When the germanium–lithium complex (Ge_Ga–Li_Ga) in wurtzite gallium(III) nitride (charge +1, spin 1, about C1 symmetry, nucleus: Ge with 4 N at 1.83 to 1.90 Å, part of the defect, 3.87 Å from the atom with the most spin) is calculated with r2SCAN on HSE06 geometries (remark: the isotropic part lacks core polarization), the isotropic component of the germanium-73 hyperfine tensor is 0.63 MHz and the ⁷³Ge dipolar hyperfine constant T (A∥ = a_iso + 2T) is -0.04 MHz.
When a silver-on-silicon substitution in zircon-type ZrSiO4 (Δμi = 0 for all elements, relative to the elemental phases) is calculated with HSE06 (remark: not converged with the cell's size; not checked against measurements), the E_form at the VBM (q = +3) is 10.34 eV.
When a surface Zn atom (bonded to 4 O; 1.3 Å below the adsorbate-free surface's top heavy atom; Zn-O 1.96 to 2.02 Å; one of 2 alike) beside the adsorbed product of the step O-H* + O-GaMe2* → (O)2GaMe* + CH4 (earlier: GaMe3 binds at O-H and loses Me as CH4) on hydroxylated wurtzite ZnO(0001) (5.6 bridging OH/nm²) (0.92 nm⁻² coverage) is calculated with PBEsol ΔSCF on r2SCAN+rVV10 geometries (remark: its lab check passed, but had no case like this; the slab has an unscreened polarization field; the slab's own field lowers the top's lines by roughly 0.2 eV against the substrate's; its calibration, in a metal, may not carry over; the product may have lower forms), the BE(Zn 2p3/2) relative to E_vac of the surface prior to adsorption (single-line experimental calibration) is 1023.93 eV.
When a silicon vacancy near the interface between SiO2 and Si0.75Ge0.25(001) strained to the Si lattice (5.0 Å deep in Si0.75Ge0.25 from interface 1, site coordinated by 1 Ge and 3 Si) is calculated with r2SCAN (remark: one site in one model; one charge is only metastable; a nearby site is lower; a lower state of another sort isn't counted; not converged with the cell's size; the same calculation in HSE06 missed its lab check), the (+1/0) charge transition level above the VBM of Si0.75Ge0.25 is -0.13 eV.
When the reaction La-O + HBr → La-Br + H-O of one molecule with one La-O bond in a-La2Si2O7 (one representative site: d(La–O) = 2.64 Å, attacked La neighbors 8 O, leaving O neighbors 1 Si + 3 La, ∠La–O–X = 94°, 98°, 113° from this bond) is calculated with r2SCAN+rVV10 (remark: this method missed its lab check on reaction energies; a learned potential made the glass; other bonds change too; the search is unsure in glasses with a metal; the molecule falls apart with no barrier; the attacked bond doesn't fully break), the reaction energy relative to the gas-phase molecule and the pristine glass (negative = exothermic) is 0.04 eV.
We ran RPBE on r2SCAN geometries on Li solute in niobium mononitride (P-6m2) (chemical-potential range limited by precipitation of the pure elements or by vacancies forming spontaneously, without other compounds as competing phases) (remark: the same calculation in r2SCAN missed its lab check) and found that its equilibrium activation energy for diffusion by the Nb vacancy mechanism, relative to its most stable site (Nb-rich limit) is 4.50 eV and its N-rich equilibrium activation enthalpy of diffusion via V_Nb, with its most stable site as the zero of energy is 2.59 eV.
When an O atom (bonded to 1 In, 1 Ga and 2 Zn; 2.64 Å from the defect) at an O vacancy (charge +2; the missing O was bonded to 1 In, 2 Ga and 1 Zn; nearest metals In at 2.0 Å, Ga at 2.3 Å, Zn at 2.4 Å, Ga at 2.4 Å and In at 2.7 Å) in amorphous In-Ga-Zn oxide (In:Ga:Zn = 1:3:2) is calculated with r2SCAN (remark: not checked against measurements; a learned potential made the glass; includes a lasting rearrangement of the glass; without the cell's charged background, about 0.2 eV higher per unit of positive charge; with the core hole its sign may differ), the initial-state oxygen 1s core-electron binding energy minus its mean value in the film without defects is 0.09 eV and the O 1s binding energy shift in the initial-state approximation, relative to the same atom without the defect is 0.15 eV.
We ran LC-ωPBE-D3(BJ)/SMD//B3LYP-D4 on the aqueous cleavage of the Si-N bond of Si(OH)F2-NHSiH3 (a cluster model of silicon nitride) by F⁻ with NH4⁺ (3 further explicit waters, etchant at 1 mol/L, its parts already together, associative path) (remark: this method missed its lab check) and found that its ΔG(TS4) vs. separated reactants (Si–N cleavage, 25 °C) is 22.7 kJ/mol and its Gibbs free energy change from the separated reactants to the product complex at 25 °C is -25.6 kJ/mol.